First-principles data

rev-vdW-DF2//r²SCAN+rVV10 run on adsorbate-free m-HfO₂(001), etch step Br2(g) → Br (on 1 Hf and 1 O) + Br (on 2 Hf) (Br2 breaking its Br-Br bond), simulation cell with a 1.06 nm² cross-section parallel to the surface (remark: not checked against measurements; the surface is metastable, as it has a lower form) finished: binding energy of the reactant on the surface before reaction (negative if bound) = -1.35 eV, reaction energy ΔE_r from the isolated reactants to the product = -1.15 eV